Formula; Case; Theory; Remark; Effective correlation energy U [eV]
N on O's site in amorphous InGaZnO4 of low density (4.75 g/cm³); at an O site originally bonded to Ga at 1.82 Å, In at 2.07 Å, In at 2.17 Å; HISS; "a learned potential made the glass; not checked against measurements, and a related check on crystals missed; a single hole may be bound too weakly; one site in one model"; 1.80